Simulation summary

Q: What does r2SCAN+rVV10 give for a cubic Mo3Ge(111)/orthorhombic WTe2(001) stack?
A: The work of separation is 1.67 J/m², the shortest distance across is 2.73 Å and the contact potential is -0.640 eV.